RuSn2 (space group Fm-3m)
functional: hybrid DFT (HSE06)
enthalpy of formation: -0.10 eV atom⁻¹

TaW$_5$Nb (space group No. 42)
functional: GAM
enthalpy of formation: -0.04 eV atom⁻¹

In2AlAsSb2 (space group F222)
functional: DFT (r2SCAN)
remark: doubtful: it includes the strain energy of another functional's geometry
enthalpy of formation: 0.01 eV atom⁻¹

NaPdTl$_2$F$_6$ (space group No. 139)
functional: DFT (r2SCAN)
enthalpy of formation: -2.01 eV atom⁻¹